First-principles data

Ge3Te4 (space group R-3m), (0001) surface by r²SCAN+rVV10 → surface energy 0.19 J/m^2
chalcopyrite BeCN2, without spin polarization by HSE → calculated minimum direct band gap 5.18 eV, density 3.38 g cm⁻³
LaZnPO (space group P4/nmm, No. 129) by r²SCAN+rVV10 → enthalpy of formation -2.12 eV per atom
Sc3GeB (space group Pm-3m, No. 221), (210) surface plane by r²SCAN → surface energy 1.61 J/m^2
Cu3ZnGa3 (space group R-3m, No. 166) by r²SCAN → shear modulus of elasticity 29 GPa, elastic modulus 80 GPa
CaMg2P2 (space group Pnma, No. 62) by r²SCAN → calculated bandgap 2.01 eV
KNaMg2H2F4 (space group Cmmm, No. 65), (100) surface plane by r²SCAN+rVV10 → surface energy 0.85 J/m^2
Cu2Ta4O11 (space group C2, No. 5) by r²SCAN+U → density 8.15 g cm⁻³, energy relative to competing phases 25 meV/atom
BeSiO3 (space group Aem2), (010) surface by r²SCAN → IP 7.94 eV
HgAuTe5 (space group R3m) by r²SCAN+rVV10 → enthalpy of formation 0.01 eV per atom
P4S6 (space group P21/c, No. 14), (023) surface plane by r²SCAN+rVV10 → surface energy 0.18 J/m^2
Th2S3 (space group Pnma) by r²SCAN → TD-DFT reflectivity R at λ = 58.4 nm 8.7 %, TD-DFT reflectivity R at λ = 30.4 nm 1.2 %, 1/α at 58.4 nm (TDDFT) 10.2 nm, 1/α at 30.4 nm (TDDFT) 31.6 nm
Li2Ti2NiPdIn2 (space group P-4m2, No. 115), temperature: 600, bands: hse06, carriers: holes, doping: 19 by strained cells' levels (r²SCAN, without spin-orbit coupling) → deformation potential constant for holes 1.3 eV
TlCuO (space group P21/m, No. 11) by r²SCAN+U → density 8.07 g cm⁻³
Cu7Co6ScO14 (space group R-3, No. 148) by Meep, on r²SCAN+U with the gap of HSE06 → WGP extinction ratio at 248 nm 46.7 dB, wire-grid polarizer transmittance at 248 nm 40 %
Cu2MoO4 (space group R-3, No. 148) by r²SCAN+U → volume per atom 14.6 Å³ per atom
Zn2Be7S8 (space group P-4m2, No. 115) by r²SCAN → enthalpy of formation -1.05 eV per atom
ZrTi4C5 (space group R-3m, No. 166), spin-orbit: if heavy by phonons alone in r²SCAN, at 300 K → intrinsic (phonon-limited) resistivity ρ at 300 K 14.46 uOhm cm, r2SCAN electron mean free path at 300 K, including any spin-orbit correction 19.7 nm
Cs2Cu5NiSe6 (space group P-4m2, No. 115) by r²SCAN → enthalpy of formation -0.55 eV per atom
Cu2InAlSe3S (space group P1) by HSE → calculated minimum direct band gap 1.60 eV
Ba3Ta2O7 (space group I4/mmm) by G₀W₀@r²SCAN → quasiparticle band narrowing at the Fermi energy (G₀W₀ on top of r²SCAN) 4 %, r2SCAN+G0W0 occupied QP bandwidth 1.15 eV, G_0W_0(r²SCAN) QP spectral weight Z at the Fermi energy 0.63
monoclinic BaCO3 (space group P21/m) by HSE06, of the electrons alone, at long wavelengths → n_max − n_min 0.158, refraction index 1.601 [measured: BaCO3 (witherite, Pnma): size of the birefringence 0.148 (single crystal, at 589 nm), refractive index 1.6 (powder, pigment, direction-averaged)]
Sc3CoGa11 (space group P4/mmm, No. 123) by r²SCAN → density 6.50 g cm⁻³, energy relative to competing phases 1 meV/atom, cohesion energy 3.68 eV per atom, DOS at EF 0.34 per eV per atom
CdCl2-type CdBr2 by r²SCAN+rVV10 → bulk modulus B 22 GPa